At the PBEsol level, Be₂Si₂SbAs₃ [C2, monoclinic] (remark: doubtful) shows a me* of 0.28 m0.
According to HSE06+D3(BJ), C₁₇H₂₂B₁₀ [P1̄, triclinic] (P = 1 GPa) has a me* of 3.69 m0.
At the HSE06+D3 level, TeO₃ [Ama2, orthorhombic] shows a me* of 0.53 m0.
According to EV93, SrHfO₃ [Cmcm, orthorhombic] has a me* of 0.60 m0.
At the TASK level, RbKLi₂Cd₂Te₄ [C222, orthorhombic] shows a me* of 0.27 m0.
At the r2SCAN level, CsAlS₂ [C2/c, monoclinic] (at the lattice parameters of CsAlSe₂) shows a me* of 0.35 m0.
At the PBEsol level, Al₂Si₂O₇ [Fd3̄m, cubic] (at the lattice parameters of Sc₂Si₂O₇) shows a me* of 0.33 m0.
At the LAK level, ScInSi₂O₇ [Imma, orthorhombic] shows a me* of 0.54 m0.